Calculated properties

moissanite-6H (silicon carbide); DFT-r2SCAN; elastic Debye temperature 1192 K; vs experiment: Debye temperature 1200 K (6H, 300 K)